DFT results

K$_{2}$HI (space group P4/mmm), at 1 GPa by MACE-MPA-0 (machine-learned potential) => mean atomic volume 28.9 Å^3/atom